First-principles data

Within transition-state theory on HSE06-D3(BJ) on r²SCAN+rVV10 geometries, one N2 molecule on free-standing graphene with a six-atom hole (one ring) whose 6 rim atoms are replaced by O (remark: not checked against measurements; rough, by a factor of ten or more; no tunnelling) is found to have a log10 of the rate of crossing the barrier through the sheet in s⁻¹ (per opening, from the gas at 1 bar, 25 °C) of 2.2 and a log10 of the rate of crossing the barrier through the sheet in s⁻¹ (per opening, from the gas at 1 bar, 400 °C) of 4.1.